{"formula": "amorphous HfO2 on amorphous Al2O3", "case": "model's 51 O atoms bonded to three Al in the amorphous Al2O3 in a stack", "xc": "PBEsol on HSE06 geometries", "remark": "atoms' shifts narrowly missed their lab check; one small model of the interface; the band offset between the layers probably has the wrong sign", "mean initial-state O 1s binding-energy shift (relative to the mean line inside the amorphous HfO2) [eV]": -0.14, "lowest initial-state O 1s binding-energy shift (relative to the mean line inside the amorphous HfO2) [eV]": -1.02, "highest initial-state O 1s binding-energy shift (relative to the mean line inside the amorphous HfO2) [eV]": 0.67}